Calculated properties

vanadium oxide V2O3 in R-3; TM (remark: doubtful: the cells may be in different spin or electronic states, so their differences needn't come from the stated change); near-Fermi-level density of states (DOS, window half-width ≈ 0.4 eV) 0.625 states/eV per atom; spin polarization around the Fermi energy 16.24 %
intermetallic Y3NiCu2Al3 in P31m, neutral Cu self-interstitial, 27-atom cell; HISS; near-Fermi-level density of states (DOS, window half-width ≈ 0.4 eV) 0.457 states/eV per atom
intermetallic Mo3Ir in Pm-3n, Li substituting for Ir, 1 in 8; HSE06; near-Fermi-level density of states (DOS, window half-width ≈ 0.4 eV) 0.821 states/eV per atom
ω-Ti, substitutional Li impurity (14-fold site), 11.1% Li; r2SCAN; near-Fermi-level density of states (DOS, window half-width ≈ 0.4 eV) 1.075 states/eV per atom
zirconium gallium carbide Zr3GaC in Cmcm; r2SCAN+D3(BJ)-ATM; near-Fermi-level density of states (DOS, window half-width ≈ 0.4 eV) 0.615 states/eV per atom
Mo4GaSe8 in I-4m2, S substituting for Se (3-fold site), 1 in 16; HSE06; near-Fermi-level density of states (DOS, window half-width ≈ 0.4 eV) 0.041 states/eV per atom; spin polarization around the Fermi energy -25.10 %; net spin magnetic moment per cell 2 Bohr magnetons; maximum local spin moment 0.233 Bohr magnetons
intermetallic Hf2TaAg in Ama2; r2SCAN+SOC; near-Fermi-level density of states (DOS, window half-width ≈ 0.4 eV) 0.733 states/eV per atom
hexagonal Ta2N in P-31m, neutral interstitial H atom, 27-atom cell; r2SCAN; near-Fermi-level density of states (DOS, window half-width ≈ 0.4 eV) 0.371 states/eV per atom
tungsten nitride WN in Pm-3m, neutral interstitial H atom, 48-atom cell; PBEsol; near-Fermi-level density of states (DOS, window half-width ≈ 0.4 eV) 0.287 states/eV per atom
intermetallic ZrAgZn2 in Cmcm; PBEsol; near-Fermi-level density of states (DOS, window half-width ≈ 0.4 eV) 0.509 states/eV per atom
titanium carbide Ti2C in I4_1/amd, Zn substituting for Ti, 1 in 16; PBEsol; near-Fermi-level density of states (DOS, window half-width ≈ 0.4 eV) 0.606 states/eV per atom
SrPt2Zn4 in P42/mnm; HSE06; near-Fermi-level density of states (DOS, window half-width ≈ 0.4 eV) 0.238 states/eV per atom